Simulation summary

ωB97X-D3(BJ) run on reactant-complex minimum on the gas-phase potential energy surface for the oxidative addition Ru(CH2CHCHCH2)(CO)2 + H2O → RuH(CH2CHCHCH2)(OH)(CO)2, in the singlet electronic state finished: ΔS(298 K, 1 bar) relative to separated reactants = -138.4 J/(mol K), total Hirshfeld charge of the reactant 1 fragment = -0.16 e
ωB97X-D3(BJ) run on the reactant complex of the gas-phase ligand exchange WH2F4 + AlH3 → WH3F3 + AlH2F, singlet finished: ΔS(298 K, 1 bar) relative to separated reactants = -147.3 J/(mol K), internuclear distance R(W–Al) of the additional bond between the two reactant fragments = 2.81 Å, Mayer bond order of the extra tungsten–aluminum bond connecting the two reactant fragments = 0.38, internuclear distance R(H–Al) of the additional bond between the two reactant fragments = 1.79 Å, Mayer bond order of the extra hydrogen–aluminum bond connecting the two reactant fragments = 0.30, total Hirshfeld charge of the reactant 1 fragment = -0.09 e
ωB97X-D3(BJ) run on product complex of the vapor-phase ligand redistribution NbH3F2 + AlH3 → NbH4F + AlH2F, in the singlet electronic state finished: ΔS(298 K, 1 bar) relative to separated reactants = -145.9 J/(mol K), internuclear distance R(Nb–Al) of the additional bond between the two reactant fragments = 2.75 Å, Mayer bond order of the extra niobium–aluminum bond connecting the two reactant fragments = 0.49, internuclear distance R(Nb–H) of the additional bond between the two reactant fragments = 1.87 Å, Mayer bond order of the extra niobium–hydrogen bond connecting the two reactant fragments = 0.53, internuclear distance R(H–Al) of the additional bond between the two reactant fragments = 1.74 Å
ωB97X-D3(BJ) run on product complex of the vapor-phase ligand redistribution PtF6 + In(CH3)3 → Pt(CH3)F5 + In(CH3)2F, in the S = 1 spin state finished: ΔS(298 K, 1 bar) relative to separated reactants = -113.6 J/(mol K), F-In distance (shortest additional bond between the two reactants) = 2.00 Å, F-In Mayer bond order (shortest additional bond between the two reactants) = 0.70, F-In distance (longest additional bond between the two reactants) = 2.13 Å, F-In Mayer bond order (longest additional bond between the two reactants) = 0.42, total Hirshfeld charge of the reactant 1 fragment = -1.08 e
ωB97X-D3(BJ) run on product complex for the gas-phase protonolysis reaction Co(CH2CHCH2)(CO)3 + HI → CoI(CO)3 + CH3CHCH2, in the singlet electronic state finished: ΔS(298 K, 1 bar) relative to separated reactants = -139.8 J/(mol K), r(C-I) for the shorter additional inter-reactant bond = 2.96 Å, C-I Mayer bond index for the shorter of the additional bonds between the reactant fragments = 0.12, carbon–iodine interatomic distance (longer additional reactant–reactant bond) = 2.97 Å, C–I Mayer bond order (longer extra bond linking the reactants) = 0.12, total Hirshfeld charge of the reactant 1 fragment = 0.18 e
ωB97X-D3(BJ) run on pre-reaction complex of the gas-phase ligand exchange Mo(CH3)Cl4 + Al(CH3)3 → Mo(CH3)2Cl3 + Al(CH3)2Cl, doublet state finished: ΔS(298 K, 1 bar) relative to separated reactants = -171.6 J/(mol K), total Hirshfeld charge of the reactant 1 fragment = 0.25 e, integrated spin density on the atoms of reactant 1 = 0.99
ωB97X-D3(BJ) run on the product complex of the gas-phase ligand exchange Ti(N(CH3)2)2Cl2 + SiH2Cl2 → Ti(N(CH3)2)Cl3 + SiH2ClN(CH3)2, singlet finished: ΔS(298 K, 1 bar) relative to separated reactants = -203.8 J/(mol K), total Hirshfeld charge of the reactant 1 fragment = 0.10 e
ωB97X-D3(BJ) run on the reactant complex of the gas-phase ligand exchange TaH3Cl2 + BH3 → TaH4Cl + BH2Cl, singlet finished: ΔS(298 K, 1 bar) relative to separated reactants = -162.6 J/(mol K), internuclear distance R(Ta–B) of the additional bond between the two reactant fragments = 2.20 Å, Mayer bond order of the extra tantalum–boron bond connecting the two reactant fragments = 0.65, internuclear distance R(Ta–H) of the additional bond between the two reactant fragments = 2.01 Å, Mayer bond order of the extra tantalum–hydrogen bond connecting the two reactant fragments = 0.31, internuclear distance R(H–B) of the additional bond between the two reactant fragments = 1.27 Å
ωB97X-D3(BJ) run on entrance-channel complex of the gas-phase Mo(CO)5 + SiH(OSiH3)3 → MoH(Si(OSiH3)3)(CO)5 reaction, singlet; second reactant: a molecular model of a hydride; surface modeled: silica finished: ΔS(298 K, 1 bar) relative to separated reactants = -192.3 J/(mol K), internuclear distance R(Mo–O) of the additional bond between the two reactant fragments = 2.35 Å, Mayer bond order of the extra molybdenum–oxygen bond connecting the two reactant fragments = 0.13, total Hirshfeld charge of the reactant 1 fragment = -0.07 e
ωB97X-D3(BJ) run on pre-reaction complex of the gas-phase ligand exchange TaBr5 + SiH2I2 → TaBr4I + SiH2BrI, in the singlet electronic state finished: ΔS(298 K, 1 bar) relative to separated reactants = -167.7 J/(mol K), total Hirshfeld charge of the reactant 1 fragment = -0.18 e
ωB97X-D3(BJ) run on the reactant complex of the gas-phase protolysis Ti(OH)3Cl + H2O → Ti(OH)4 + HCl, singlet finished: ΔS(298 K, 1 bar) relative to separated reactants = -142.5 J/(mol K), total Hirshfeld charge of the reactant 1 fragment = -0.15 e
ωB97X-D3(BJ) run on intermediate in the gas-phase ligand-exchange reaction NbF5 + In(CH3)3 → Nb(CH3)F4 + In(CH3)2F, spin singlet, original and newly formed bonds coexisting finished: ΔS(298 K, 1 bar) relative to separated reactants = -183.7 J/(mol K), total Hirshfeld charge of the reactant 1 fragment = -0.20 e
ωB97X-D3(BJ) run on entrance-channel complex for gas-phase formation of Rh(GeH3)(CO)4 from RhH(CO)4 and GeH2 by insertion, in the singlet electronic state finished: ΔS(298 K, 1 bar) relative to separated reactants = -143.1 J/(mol K), total Hirshfeld charge of the reactant 1 fragment = 0.30 e
ωB97X-D3(BJ) run on encounter complex of the gas-phase protolysis WO2Cl2 + CH3C(O)OH → WO2(CH3C(O)O)Cl + HCl, in the singlet electronic state finished: ΔS(298 K, 1 bar) relative to separated reactants = -171.6 J/(mol K), internuclear distance R(O–H) of the additional bond between the two reactant fragments = 1.62 Å, Mayer bond order of the extra oxygen–hydrogen bond connecting the two reactant fragments = 0.12, total Hirshfeld charge of the reactant 1 fragment = -0.21 e
ωB97X-D3(BJ) run on the reactant complex of the gas-phase protolysis Al(CH3O)Cl2 + CH3OH → Al(CH3O)2Cl + HCl, singlet finished: ΔS(298 K, 1 bar) relative to separated reactants = -157.3 J/(mol K), total Hirshfeld charge of the reactant 1 fragment = -0.33 e
ωB97X-D3(BJ) run on the reactant complex of the gas-phase ligand exchange TaF5 + Ga(CH3)3 → Ta(CH3)F4 + Ga(CH3)2F, singlet finished: ΔS(298 K, 1 bar) relative to separated reactants = -138.6 J/(mol K), total Hirshfeld charge of the reactant 1 fragment = -0.23 e
ωB97X-D3(BJ) run on reactant complex of the gas-phase abstraction Pt(CH3)2(cod) + NH2 → Pt(CH2)(CH3)(cod) + NH3, doublet; cod: 1,5-cyclooctadiene finished: ΔS(298 K, 1 bar) relative to separated reactants = -142.2 J/(mol K), internuclear distance R(Pt–N) of the additional bond between the two reactant fragments = 2.23 Å, Mayer bond order of the extra platinum–nitrogen bond connecting the two reactant fragments = 0.71, total Hirshfeld charge of the reactant 1 fragment = 0.18 e, integrated spin density on the atoms of reactant 1 = 0.56